Q: What does LAK with a full core hole on r2SCAN geometries give for an O atom (neighbours In at 2.19 Å (which has 6 O), In at 2.20 Å (5 O), In at 2.25 Å (6 O)) in amorphous In-Ga-Zn oxide (In:Ga:Zn = 10:1:1) (defect-free, quenched sample 4, 1 eV broadening, energy scale calibrated to ZnO's measured peak) (remark: such values missed their lab check; a learned potential made the glass)?
A: The onset of the O K-edge absorption (where the cross-section reaches 0.25 Mb) is 531.05 eV, the centroid of the O K-edge absorption (over 528 to 548 eV) is 537.90 eV, the peak energy of the O K-edge absorption (1st of 2 peaks) is 532.8 eV and the peak energy of the O K-edge absorption (2nd of 2 peaks) is 536.0 eV.

Q: What does DD-PBE0 on HSE06 geometries give for aluminum on the tin site (Al_Sn) in rutile tin dioxide (P42/mnm) (charge 0, spin 1/2, about C2v symmetry, nucleus: Sn with 6 O at 2.03 to 2.21 Å, 2.21 Å from the atom with the most spin, mean of 2 alike) (remark: the isotropic part lacks core polarization)?
A: The isotropic ¹¹⁹Sn hyperfine coupling a is 112 MHz and the axial ¹¹⁹Sn hyperfine coupling b (A∥ = a + 2b) is 6.32 MHz.